{"compound": "intermetallic RuAu3", "space_group": "Pm-3m, No. 221", "method": "LDA", "K0 [GPa]": 222}
{"compound": "rubidium hexafluorotantalate (RbTaF6)", "space_group": "Fm-3m, No. 225", "system": "ε_[001] = -1%, uniaxial", "method": "HISS", "calculated minimum direct energy gap [eV]": 9.890}
{"compound": "silver indium sulfide (AgIn5S8)", "space_group": "P-42m, No. 111", "method": "SCAN", "mh* (harmonic average over directions) [mₑ]": 1.318}
{"compound": "intermetallic Ta6W4CuRh", "space_group": "I4/mmm, No. 139", "method": "PET-MAD-S 1.6 (machine-learned potential)", "ΔHf [eV/atom]": -0.12}